ScMg$_4$Pd$_{15}$ (No. 123) by r²SCAN => mean interband ε2 from 800 to 2500 nm 29
Ca$_3$AuO (No. 221) by r²SCAN => mean interband ε2 from 800 to 2500 nm 15
Zr$_5$Si$_3$ (No. 140) by r²SCAN => mean interband ε2 from 800 to 2500 nm 37
MgCuAu2 (P4/mmm) by r²SCAN => mean interband ε2 from 800 to 2500 nm 28
Hf$_3$Ru$_5$B$_2$ (No. 127) by r²SCAN => mean interband ε2 from 800 to 2500 nm 24
TaW (Cmme) by r²SCAN => mean interband ε2 from 800 to 2500 nm 30
ScZrIn$_2$ (No. 123) by r²SCAN => mean interband ε2 from 800 to 2500 nm 21
CaNbRu (No. 129) by r²SCAN => mean interband ε2 from 800 to 2500 nm 22